DFT results

According to r2SCAN+SOC, HfW2AlN4 in P3m1 has a mean atomic volume of 12.0 Å^3/atom.